GGA-PBEsol gives MoRu3RhAl3 (Amm2) a resistivity ρ at 300 K of 29.9 μΩ cm.
GGA-PBEsol predicts that NiCu2 (I4/mmm) has a resistivity ρ at 300 K of 2.9 μΩ cm.